First-principles data

We ran SevenNet-0 (machine-learned potential) on the neutral Va_{Se} defect (site 3 of 4) in TiMo3Se8 in Pmm2 (48-atom simulation cell, with respect to the elemental phases) (remark: doubtful: it includes the strain energy of another functional's geometry) and found that its formation energy is 2.33 eV.

We ran HSE06+D3 on a 2D sheet of Pt3PdS8 in R-3m (layer count 2) and found that its electron affinity is 5.10 eV.

We ran r²SCAN+D3(BJ) on a neutral Zn vacancy (12-fold site) in ScCu2Zn10 in P-1 (26-atom cell) and found that its density of states within about 0.4 eV of the Fermi level is 0.366 states/eV per atom.

When a neutral O interstitial in ScIn2AlN4 in R-3m (32-atom cell, from the pure elements) is calculated with SevenNet-l3i5 (machine-learned potential), the formation energy is -0.08 eV.

When a (110) slab of Nb3IrPt2 in P4/mmm (6.0 Å thick film) is calculated with HISS, the work function is 4.51 eV.

When the neutral Va_{Zn} defect (site 4 of 5) in CdZn5S6 in Cm (24-atom simulation cell, with respect to the elemental phases) is calculated with vdW-DF-C09 (remark: doubtful: it includes the strain energy of another functional's geometry), the formation energy is 4.13 eV.

When the S_{O} defect (site 1 of 2) in MgAl2TiO6 in R3 (on 1 of 24 sublattice sites) is calculated with vdW-DF (remark: doubtful: it includes the strain energy of another functional's geometry), the substitution energy is 5.06 eV.

We ran HSE on a (010)-oriented film of CaZrO3 (calcium zirconate) (thickness t ≈ 10 Å (ordered-cell indices)) and found that its electron affinity is 1.17 eV.

When the Ge_{Al} defect in FeAl2B2 in P4/mbm (on 1 of 16 sublattice sites) is calculated with HSE (remark: doubtful: the cell isn't fully relaxed), the substitution energy is 1.69 eV.

When Ba2UMnO6 in Fm-3m is calculated with GGA-PBEsol, the largest spin moment on one atom is 3.734 μB.

We ran HSE12+SOC on Pt3ZnPbSb in Amm2 and found that its calculated band gap is 0.00 eV.

We ran GGA-PBEsol on YSbS3 in P21/m and found that its lowest optical phonon at the zone centre (negative if imaginary) is 64.76 cm⁻¹.